Simulation summary

| crystal | symmetry | system | theory | result |
|---|---|---|---|---|
| GaNTi2 | P6_3/mmc | neutral missing Ga atom, Ga-rich | DFT (r2SCAN) | defect formation energy 2.8 eV |
| X2-yttrium orthosilicate | - | Mg-on-Y substitution, 8f lattice site located at 0.14, 0.12, 0.84 | hybrid DFT (HSE06) | transition level above valence band (+2/+1) 0.95 eV; transition level below conduction band (+2/+1) 5.55 eV; transition level above valence band (+1/-1) 1.47 eV; transition level below conduction band (+1/-1) 5.03 eV |
| Bi12Ge0.333Sn0.667O20 | I23 | random-alloy phase | DFT (r2SCAN) | mixing energy 0.2 meV/atom; interaction parameter 0.022 eV per shared site; density 9.08 g/cm³; volume above Vegard's law 0.0 % |
| ilmenite-type MnGeO3 | R-3 | (0001) surface, ending in Mn over 3 O | r²SCAN+U | empty surface states below conduction bottom 0.16 eV; tensile surface stress averaged over directions -0.9 N/m |